Computed values

At the G0W0@ωB97X-D3(BJ)//ωB97X-D3(BJ) level, gaseous ZnEt(NiPr2) (name: (diisopropylamido)(ethyl)zinc) (remark: not checked against measurements) shows an EB of occupied level 20 (numbered from the HOMO, degenerate levels grouped) of 18.3 eV, an EB of occupied level 21 (numbered from the HOMO, degenerate levels grouped) of 19.3 eV, an EB of occupied level 22 (numbered from the HOMO, degenerate levels grouped) of 19.8 eV, an EB of occupied level 23 (numbered from the HOMO, degenerate levels grouped) of 22.2 eV, an EB of occupied level 24 (numbered from the HOMO, degenerate levels grouped) of 22.8 eV and an EB of occupied level 25 (numbered from the HOMO, degenerate levels grouped) of 23.6 eV.
At the G0W0@ωB97X-D3(BJ)//ωB97X-D3(BJ) level, gaseous Sn(OH)(iPr-amd) (name: (N,N'-diisopropylacetamidinato)(hydroxo)tin) (remark: not checked against measurements) shows an EB of occupied level 20 (numbered from the HOMO, degenerate levels grouped) of 22.5 eV, an EB of occupied level 21 (numbered from the HOMO, degenerate levels grouped) of 23.7 eV, an EB of occupied level 22 (numbered from the HOMO, degenerate levels grouped) of 25.1 eV, an EB of occupied level 23 (numbered from the HOMO, degenerate levels grouped) of 26.9 eV, an EB of occupied level 24 (numbered from the HOMO, degenerate levels grouped) of 28.7 eV and an EB of occupied level 25 (numbered from the HOMO, degenerate levels grouped) of 29.3 eV.